Calculated properties

kinetic Monte Carlo on r2SCAN (VASP) run on O adsorbed on monolayer Pd on Pt(111) after exposure to 1000 L of O2 at 250 K finished: θO = 0.24 ML